CH3 on Mo(110) with preadsorbed ethylbenzene (1.7 molecules/nm²), 1.75 nm² cell, PhEt: ethylbenzene by rev-vdW-DF2 (remark: this method missed its lab check on clean surfaces; the search may have missed a lower arrangement of the layer; the clean surface's cell may differ in width) -> change in adsorption energy from the clean surface (positive if weaker) 0.07 eV
N2 adsorbed on Ru(0001) precovered with 1.3 PhEt per nm², 1.59 nm² cell, PhEt: ethylbenzene by r2SCAN+rVV10//rev-vdW-DF2 (remark: the same calculation in rev-vdW-DF2 missed its lab check on clean surfaces; the clean surface's cell may differ in width) -> change in adsorption energy from the clean surface (positive if weaker) 0.03 eV